1. In₃BiSe in P2₁/m, no. 11: r2SCAN+rVV10 formation energy -0.22 eV/atom
2. Ag₂Te₂Se in R-3m, no. 166: r2SCAN+rVV10 shear modulus G 7 GPa, Young modulus 20 GPa
3. Mn₃NiSb₃ in Pnma, no. 62, (101) surface plane: r²SCAN surface formation energy 0.78 J/m²
4. ZrTa2SnC2 in R-3m: GGA-PBEsol total magnetic moment per atom 0.00 μB per atom
5. Cu₂B₂SeS₃ in C2, no. 5: r2SCAN+rVV10 total magnetic moment per atom 0.00 μB per atom
6. K4O(SO4) in Cmc21: HSE calculated electronic band gap 2.99 eV
7. NaInP₂S₆ in R3, no. 146: r2SCAN+rVV10 formation energy -0.66 eV/atom
8. Be₃ZnGa₄As₄Te₄ in P222₁, no. 17, (110) surface plane: r2SCAN+rVV10 surface formation energy 0.64 J/m²